Simulation summary

We ran r²SCAN+D3(BJ) on ZnSn₃O₄ (I4mm, tetragonal) and found that its formation energy per atom is -1.34 eV per atom.